Computed values

SOGGA run on In3Ga3N5As in P3m1, P substituting for N (site 2 of 5), 1 in 20 finished: substitutional energy = 1.22 eV
DFT (PBEsol) run on Mg2SiTe4 in I-42m, As_Te, substituted fraction x = 1/20 finished: substitutional energy = 1.29 eV
SCAN+rVV10 run on Hf2TiPd4As4 in Pm, Te substituting for As (next to 2 Hf, 4 Pd and 1 Ti), 1 in 16 finished: substitutional energy = 0.51 eV
hybrid DFT (HSE06) run on Ni2AlO4 in I4_1/amd, Si_Al, substituted fraction x = 1/4 (remark: doubtful: it includes the strain energy of another functional's geometry) finished: substitutional energy = -1.67 eV
DFT (PBEsol) run on YRuPdSi2 in I-4m2, Zn_Si, substituted fraction x = 1/10 finished: substitutional energy = 1.43 eV
MACE-MPA-0 (machine-learned potential) run on Co4Pt5 in I4/mmm, Ga substituting for Pt (next to 8 Co and 4 Pt), 1 in 15 finished: substitutional energy = -0.90 eV
hybrid DFT (HSE06) run on Zr3Ti3Sn2Si in P-62m, Mn_Zr, substituted fraction x = 1/9 (remark: doubtful) finished: substitutional energy = 1.74 eV
DFT (r2SCAN) run on Pd4Cu3As in I4/mmm, Ga_As, substituted fraction x = 1/4 finished: substitutional energy = -1.31 eV
DFT (r2SCAN) run on spinel GeCu2O4 in I41/amd, Si substituting for Ge, 1 in 4 finished: substitutional energy = -3.33 eV
hybrid DFT (HSE06) run on Li3VOF5 in P1, Fe_V, substituted fraction x = 1/4 (remark: doubtful: the cell isn't fully relaxed) finished: substitutional energy = 4.92 eV
rVV10 run on GeSbF5 in P1, Bi_Sb (site 1 of 2), substituted fraction x = 1/4 finished: substitutional energy = -0.49 eV
DFT (r2SCAN) run on AgAlTe2 in I-42d, Sn substituting for Ag, 1 in 8 finished: substitutional energy = 2.37 eV
DFT (LDA) run on Hf3S3Se2Te in P3m1, As_Te, substituted fraction x = 1/4 (remark: doubtful: it includes the strain energy of another functional's geometry) finished: substitutional energy = 0.83 eV
SevenNet-l3i5 (machine-learned potential) run on MgCdZn2O4 in Cmmm, F substituting for O (next to 2 Cd, 2 Mg and 2 Zn), 1 in 16 finished: substitutional energy = -0.42 eV
DFT (PBEsol) run on Zr5MnSb3 in P63/mcm, W substituting for Zr (8-fold site), 1 in 20 finished: substitutional energy = 2.46 eV
DFT (r2SCAN) run on beta-TeO3, P_Te, substituted fraction x = 1/8 finished: substitutional energy = 0.11 eV
DFT (r2SCAN) run on InSbTe2 in P4/mmm, Si_Sb, substituted fraction x = 1/8 (remark: doubtful) finished: substitutional energy = 0.87 eV
DFT (PBEsol) run on LaBr2, Se substituting for Br in a sheet, 1 in 24 finished: substitutional energy = 0.21 eV
DFT (PBEsol) run on YRh2Zn3 in P6/mmm, Li_Zn, substituted fraction x = 1/18 finished: substitutional energy = 0.59 eV
hybrid DFT (HSE06) run on CsNaTlBi in R3m, Sn_Bi, substituted fraction x = 1/8 finished: substitutional energy = 1.11 eV
WC run on Y3InO in Pm-3m, Sn substituting for In, 1 in 8 (remark: doubtful: it includes the strain energy of another functional's geometry) finished: substitutional energy = -0.24 eV
DFT (PBEsol) run on CaYIn6 in P4/mmm, Hf substituting for Y, 1 in 4 finished: substitutional energy = 1.45 eV
DFT (LDA) run on PtBr2I2 in C2/m, Te substituting for Br, 1 in 10 (remark: doubtful: it includes the strain energy of another functional's geometry) finished: substitutional energy = 1.50 eV
DFT (PBEsol) run on MgLa2GeO6 in R-3, H substituting for O, 1 in 18 finished: substitutional energy = 5.67 eV